DFT results

compound  space group  functional  result
Zr₂WRu₅B₂  P4/mbm, tetragonal  DFT (r2SCAN)  number of electrons in occupied 2p states per B atom 2.5; boron 2p band centre (filled states only, Fermi level at zero) -4.40 eV
Y₂V₃Ge₄  P2₁/c, monoclinic  DFT (r2SCAN)  number of electrons in occupied 4p states per Ge atom 3.1; germanium 4p band centre (filled states only, Fermi level at zero) -2.99 eV
LaAu₃Sb₂  P-1, triclinic  DFT (r2SCAN)  number of electrons in occupied 5s states per Sb atom 1.7; antimony 5s band centre (filled states only, Fermi level at zero) -9.80 eV; number of electrons in occupied 5p states per Sb atom 3.6; antimony 5p band centre (filled states only, Fermi level at zero) -3.57 eV
Ca4FeGa3O10  P21/c  r2SCAN+U  number of electrons in occupied 3d states per Fe atom 5.7; barycentre of the filled part of the Fe 3d band referenced to the valence band edge Ev -5.64 eV; number of electrons in occupied 4s states per Ga atom 0.5; barycentre of the filled part of the Ga 4s band referenced to the valence band edge Ev -6.18 eV; number of electrons in occupied 4p states per Ga atom 0.8; barycentre of the filled part of the Ga 4p band referenced to the valence band edge Ev -3.87 eV
Rh2CuSn4  R-3m  DFT (r2SCAN)  number of electrons in occupied 5p states per Sn atom 2.5; tin 5p band centre (filled states only, Fermi level at zero) -3.37 eV
NaCrPu₂N₄  Cmcm, orthorhombic  DFT (r2SCAN)  number of electrons in occupied 3d states per Cr atom 4.3; chromium 3d band centre (filled states only, Fermi level at zero) -3.28 eV; number of electrons in occupied 6d states per Pu atom 1.7; plutonium 6d band centre (filled states only, Fermi level at zero) -3.70 eV; number of electrons in occupied 5f states per Pu atom 5.1; plutonium 5f band centre (filled states only, Fermi level at zero) -1.41 eV
Sr₃CdPdO₆  R-3c, rhombohedral  DFT (r2SCAN)  number of electrons in occupied 4d states per Cd atom 9.9; barycentre of the filled part of the Cd 4d band referenced to the valence band edge Ev -6.97 eV; number of electrons in occupied 4d states per Pd atom 7.9; barycentre of the filled part of the Pd 4d band referenced to the valence band edge Ev -3.72 eV; number of electrons in occupied 2p states per O atom 5.2; barycentre of the filled part of the O 2p band referenced to the valence band edge Ev -2.05 eV
Pb₅SnS₆  C2/m, monoclinic  r2SCAN+rVV10  number of electrons in occupied 6s states per Pb atom 1.9; barycentre of the filled part of the Pb 6s band referenced to the valence band edge Ev -7.73 eV; number of electrons in occupied 6p states per Pb atom 1.5; number of electrons in occupied 5s states per Sn atom 1.9; barycentre of the filled part of the Sn 5s band referenced to the valence band edge Ev -5.77 eV; number of electrons in occupied 5p states per Sn atom 1.6
AcNiIrO₆  P312, trigonal  r2SCAN+U  number of electrons in occupied 3d states per Ni atom 8.0; barycentre of the filled part of the Ni 3d band referenced to the valence band edge Ev -3.47 eV; number of electrons in occupied 6d states per Ac atom 0.9; barycentre of the filled part of the Ac 6d band referenced to the valence band edge Ev -3.61 eV; number of electrons in occupied 5f states per Ac atom 0.4; barycentre of the filled part of the Ac 5f band referenced to the valence band edge Ev -2.98 eV
CoPt₃Ge₄  Pm, monoclinic  DFT (r2SCAN)  number of electrons in occupied 3d states per Co atom 8.0; cobalt 3d band centre (filled states only, Fermi level at zero) -2.10 eV; number of electrons in occupied 5d states per Pt atom 8.9; platinum 5d band centre (filled states only, Fermi level at zero) -4.38 eV; number of electrons in occupied 4s states per Ge atom 1.5; germanium 4s band centre (filled states only, Fermi level at zero) -9.40 eV
Sc₄Ga₅Al  P4/m, tetragonal  DFT (r2SCAN)  number of electrons in occupied 3p states per Al atom 2.3; aluminum 3p band centre (filled states only, Fermi level at zero) -3.13 eV
Zr₃O₃N₂  Cmcm, orthorhombic  DFT (r2SCAN)  number of electrons in occupied 4d states per Zr atom 1.9; barycentre of the filled part of the Zr 4d band referenced to the valence band edge Ev -3.22 eV; number of electrons in occupied 2p states per O atom 4.9; barycentre of the filled part of the O 2p band referenced to the valence band edge Ev -3.25 eV; number of electrons in occupied 2p states per N atom 4.2; barycentre of the filled part of the N 2p band referenced to the valence band edge Ev -1.65 eV